DFT results

With PBE, we obtain for FeBC [P-6m2, No. 187] a length of lattice vector a of 2.734 angstrom, a c-axis lattice parameter of 3.690 angstrom, a calculated density of 5.469 g/cm³ and an average nearest-neighbor distance of 1.862 angstrom.
With PBE, we obtain for Hf2TiN3 [C2/m] a length of lattice vector a of 13.75 angstrom, a length of lattice vector b of 3.163 angstrom, a c-axis lattice parameter of 6.292 angstrom, a calculated density of 11.13 g/cm³, an average nearest-neighbor distance of 2.195 angstrom and a conventional-cell β of 103.0 °.
With PBEsol, we obtain for LiAgTaNbO6 [R3, No. 146] a length of lattice vector a of 5.335 angstrom, a c-axis lattice parameter of 13.88 angstrom, a calculated density of 7.060 g/cm³, an average nearest-neighbor distance of 1.978 angstrom, a minimum distance from Li to its nearest neighbors of 2.170 angstrom and a distance from Li to its farthest first-shell neighbor of 2.244 angstrom.
Calculations on Pb4Sn3Te7 [C2/m, No. 12] (uniaxially strained by +2% along [100]) with PBE yield a length of lattice vector a of 20.43 angstrom, a length of lattice vector b of 4.590 angstrom, a c-axis lattice parameter of 11.21 angstrom, a calculated density of 7.072 g/cm³, an average nearest-neighbor distance of 3.242 angstrom and a minimum distance from Te to its nearest neighbors of 3.217 angstrom.
With PBEsol, we obtain for CaSn3Se2S2 [P4/mmm] (-2% biaxial strain in the (001) plane) a length of lattice vector a of 5.716 angstrom, a c-axis lattice parameter of 5.867 angstrom, a calculated density of 5.355 g/cm³, an average nearest-neighbor distance of 2.858 angstrom, a minimum distance from Ca to its nearest neighbors of 2.858 angstrom and a distance from Ca to its farthest first-shell neighbor of 2.933 angstrom.
With r2SCAN, we obtain for MgCd2ZnS4 [R3m, No. 160] a length of lattice vector a of 4.025 angstrom, a c-axis lattice parameter of 39.74 angstrom, a calculated density of 3.957 g/cm³ and an average nearest-neighbor distance of 2.429 angstrom.
With PBEsol, we obtain for RbPb2I5 [I4/mcm, No. 140] (under 2 GPa pressure) a length of lattice vector a of 8.673 angstrom, a c-axis lattice parameter of 14.67 angstrom, a calculated density of 6.826 g/cm³, an average nearest-neighbor distance of 3.220 angstrom, a minimum distance from I to its nearest neighbors of 3.140 angstrom and a distance from I to its farthest first-shell neighbor of 3.275 angstrom.
When unstrained Al3NO3 (cubic, Fd-3m) is measured, the density is 3.78 g/cm³ (calculated from lattice parameter). With PBEsol, we obtain for Al3NO3 [R-3m, No. 166] (uniaxially strained by +1% along [0001]) a length of lattice vector a of 5.620 angstrom, a c-axis lattice parameter of 14.14 angstrom, a calculated density of 3.683 g/cm³, an average nearest-neighbor distance of 1.859 angstrom, a minimum distance from Al to its nearest neighbors of 1.830 angstrom and a distance from Al to its farthest first-shell neighbor of 1.979 angstrom.
Calculations on La5N4Sb [C2/m] (-1.5% biaxial strain in the (010) plane) with PBEsol yield a length of lattice vector a of 12.12 angstrom, a length of lattice vector b of 3.725 angstrom, a c-axis lattice parameter of 10.71 angstrom, a calculated density of 6.722 g/cm³, an average nearest-neighbor distance of 2.536 angstrom and a minimum distance from N to its nearest neighbors of 2.388 angstrom.
Calculations on ordered Hf0.25Zr0.75O2 [Pmm2, No. 25] ((100) plane strained biaxially by +2%) with PBEsol yield a length of lattice vector a of 3.525 angstrom, a length of lattice vector b of 7.299 angstrom, a c-axis lattice parameter of 5.267 angstrom, a calculated density of 7.110 g/cm³, an average nearest-neighbor distance of 2.061 angstrom and a minimum distance from Zr to its nearest neighbors of 2.054 angstrom.
Calculations on ordered Sc0.6Al0.4N [C2/m, No. 12] ((100) plane strained biaxially by -3%) with r2SCAN yield a length of lattice vector a of 10.19 angstrom, a length of lattice vector b of 2.988 angstrom, a c-axis lattice parameter of 7.302 angstrom, a calculated density of 4.383 g/cm³, an average nearest-neighbor distance of 2.088 angstrom and a minimum distance from N to its nearest neighbors of 2.032 angstrom.
With PBEsol, we obtain for CuGaCr2Se6 [R3, No. 146] (uniaxially strained by +1% along [0001]) a length of lattice vector a of 6.344 angstrom, a c-axis lattice parameter of 16.71 angstrom, a calculated density of 6.084 g/cm³, an average nearest-neighbor distance of 2.408 angstrom, a minimum distance from Cr to its nearest neighbors of 2.425 angstrom and a distance from Cr to its farthest first-shell neighbor of 2.516 angstrom.